First-principles data

compound & symmetry & system & functional & median speed (heat carriers along the best direction) [km/s] & median lifetime (heat carriers along the best direction) [ps] \\
\hline
Li₂NiO₂ & Immm, no. 71 & evaluated at temperature T = 600 K & r2SCAN+U & 4.6 & 2.7 \\